bixbyite In₂O₃, Mn_In, charge +1, spin 3/2, on the In site with 6 O at a mean 2.18 Å, about S6 symmetry, nucleus: In with 6 O at 2.12 to 2.28 Å, 3.31 Å from the atom with the most spin, mean of 6 alike by DFT-HSE06 -> quadrupolar coupling constant CQ of ¹¹⁵In 154 MHz, η 0.88, net unpaired spin inside the atomic Voronoi polyhedron 0.006 electrons, l = 0 projected spin population in the atom's PAW sphere 0.004 electrons, spin-up minus spin-down p occupation in the atom's PAW sphere 0.003 electrons
InGaZnO₄ (P2/m), nearest-neighbor W_In–V_In pair, Ga and Zn ordered in rows, charge +2, spin 1, on the In site with 6 O at a mean 2.19 Å and the In site with 6 O at a mean 2.19 Å, about C2 symmetry, nucleus: In with 6 O at 2.11 to 2.22 Å, 2.22 Å from the atom with the most spin, mean of 2 alike by DFT-HSE06 -> quadrupolar coupling constant CQ of ¹¹⁵In 155 MHz, η 0.37, net unpaired spin inside the atomic Voronoi polyhedron -0.005 electrons, l = 0 projected spin population in the atom's PAW sphere -0.004 electrons, spin-up minus spin-down p occupation in the atom's PAW sphere -0.005 electrons